According to PBEsol+D3, ZnGeBr$_{6}$ in R3 has a formation enthalpy of -0.89 eV per atom.
At the SevenNet-l3i5 (machine-learned potential) level, Al$_{4}$GaAs$_{5}$ in R3m shows a formation enthalpy of -0.48 eV per atom.